First-principles data

TaVCrCo (I4/mmm) by WC → magnetic moment 0.2 μB per atom
Rh2Co3Ni (P3m1), (11-20) surface, 7.7 Å film by rev-vdW-DF2 → magnetic moment 1.1 μB per atom
orthorhombic NiIr2 (Pnma, orthorhombic), (001) slab, film thickness 3.9 Å by r²SCAN → magnetic moment 0.6 μB per atom
FeNi4Pt4 (I4/mmm) by r²SCAN → magnetic moment 0.9 μB per atom
tetragonal Al3ZnCo2 (P4/mmm, tetragonal), (110) slab, film thickness 4.0 Å by r2SCAN+rVV10 → magnetic moment 0.4 μB per atom
Co5Cr, (100)-cut slab, parent-cubic {110} orientation, thickness of about 7 Å, with replacement of the outermost cobalt by rhodium by r²SCAN (remark: doubtful) → magnetic moment 0.6 μB per atom
CeRh2Ge2 (I4/mmm), (100) surface, 6.2 Å film by HISS → magnetic moment 0.3 μB per atom
TiNiCo6 (Fm-3m) by PBEsol+SOC → magnetic moment 1.0 μB per atom
tetragonal SnRu2Er (I4/mmm, tetragonal) by HSE12s → magnetic moment 0.8 μB per atom
FeCo2 (C2/m), (001) surface, 11.9 Å film by GGA-PBEsol → magnetic moment 2.0 μB per atom
PrRuGe (P4/nmm) by PBEsol+SOC → magnetic moment 0.7 μB per atom
orthorhombic VBaS3, (010) slab, film thickness 11.4 Å by r²SCAN (remark: doubtful: this method may have relaxed the cell to another structure than the given one) → magnetic moment 0.2 μB per atom